Computed values

r2SCAN+rVV10 predicts that monoclinic MgY2Te4 in #10 has a Fröhlich αh of 1.14, a Fröhlich polaron binding energy for holes of 28.4 meV, a ⟨ħω_LO⟩ of 25 meV and an ε_static (polaron model input) of 19.4.